Simulation summary

Cs<sub>3</sub>TlCa<sub>2</sub>Cl<sub>9</sub> (P-3m1, no. 164) by r2SCAN+rVV10 -> electron density-of-states effective mass 5.1 m0, CB effective density of states at 300 K 2.9e+20 per cm³, E(next same-spin CB) − E(lowest CB) 4.10 eV, effective mass of holes 8.2 m0, m*<sub>DOS</sub>,h 6.1 m0, valence band effective density of states N<sub>v</sub> at 300 K 3.8e+20 per cm³
(O2)Sb(Cl2)F6 (P-1) by r2SCAN+rVV10 -> electron density-of-states effective mass 25 m0, CB effective density of states at 300 K 3.2e+21 per cm³, E(next same-spin CB) − E(lowest CB) 0.86 eV, effective mass of holes 14 m0, m*<sub>DOS</sub>,h 10 m0, valence band effective density of states N<sub>v</sub> at 300 K 8.2e+20 per cm³